{"formula": "tetragonal Pb3O4", "sg": "No. 135", "xc": "HSEsol", "calculated smallest direct band-gap energy Eg,dir [eV]": 2.25}
{"formula": "orthorhombic perovskite ScAlO3", "xc": "B3LYP", "calculated smallest direct band-gap energy Eg,dir [eV]": 6.89}
{"formula": "thortveitite-type Mn2P2O7", "xc": "PBE+U", "calculated smallest direct band-gap energy Eg,dir [eV]": 4.14}
{"formula": "cubic Rb2SnBr6", "case": "on the r2SCAN+rVV10 structure", "xc": "DD-RSH-CAM with spin-orbit coupling", "calculated smallest direct band-gap energy Eg,dir [eV]": 3.58}